DFT results

crystal & system & functional & remark & result \\
\hline
low-density amorphous InGaZnO$_{4}$ (4.75 g/cm³) & O atom (bonded to 2 In, 1 Ga and 1 Zn; 3.72 Å from the defect) at interstitial H (charge +1; as a hydroxyl; nearest metals Zn at 2.4 Å, Ga at 2.5 Å, Ga at 2.6 Å, In at 2.8 Å and In at 3.0 Å) & LAK on r²SCAN geometries & such values missed their lab check; a learned potential made the glass; includes a lasting rearrangement of the glass & quadrupole coupling C_Q of ¹⁷O -2.89 MHz \\
a-InGaZnO (In:Ga:Zn = 4:2:3) & O atom (neighbours Ga at 1.81 Å (which has 4 O), Ga at 1.87 Å (4 O), Ga at 1.91 Å (4 O); 2.42 Å from the defect) at an O vacancy (charge +2; the missing O was bonded to 2 In and 2 Ga; nearest metals Ga at 2.3 Å, In at 2.3 Å, Ga at 2.6 Å, In at 2.6 Å and In at 3.4 Å) & HSE06 on r²SCAN geometries & such values missed their lab check; a learned potential made the glass & quadrupole coupling C_Q of ¹⁷O 6.10 MHz; field-gradient asymmetry η 0.27 \\